Computed values

At the r2SCAN+rVV10 level, Tl$_2$HgSe$_4$ (Cmc2$_1$) shows a modulus of rigidity of 12.8 GPa and a Young's modulus of 33.8 GPa.
According to r2SCAN+rVV10, AuSbTe (C2/c) has a modulus of rigidity of 25 GPa and a Young's modulus of 62 GPa.
At the r2SCAN meta-GGA level, ordered TaSb$_{0.25}$As$_{0.75}$ (Pmm2) shows a modulus of rigidity of 91 GPa and a Young's modulus of 233 GPa.
At the r2SCAN meta-GGA level, LaPdBiSb (P4/nmm) shows a modulus of rigidity of 29 GPa and a Young's modulus of 76 GPa.
According to r2SCAN+rVV10, Ba$_3$SrB$_8$O$_{16}$ (P2) has a modulus of rigidity of 33 GPa and a Young's modulus of 85 GPa.
At the r2SCAN meta-GGA level, lithium beryllium silicate (Pc) shows a modulus of rigidity of 79.2 GPa and a Young's modulus of 193 GPa.
According to GGA-PBE, Co$_2$CrS$_6$ (Pnnm) has a modulus of rigidity of 85 GPa and a Young's modulus of 205 GPa.
According to r2SCAN meta-GGA, NaYSe$_2$ (R$\bar{3}$m) has a modulus of rigidity of 28 GPa and a Young's modulus of 69 GPa.
At the GGA-PBE level, PrMo$_2$Si$_2$C (P4/mmm) shows a modulus of rigidity of 96 GPa and a Young's modulus of 242 GPa.
At the GGA-PBE level, HfZrNi (P4/mbm) shows a modulus of rigidity of 18 GPa and a Young's modulus of 52 GPa.
According to r2SCAN meta-GGA, BaP2N4 (Ima2) has a modulus of rigidity of 67.5 GPa and a Young's modulus of 173 GPa.
At the r2SCAN meta-GGA level, AlB2-type vanadium diboride (P6/mmm) shows a modulus of rigidity of 256 GPa and a Young's modulus of 597 GPa. Experimentally, it has a Young's modulus of 510 GPa.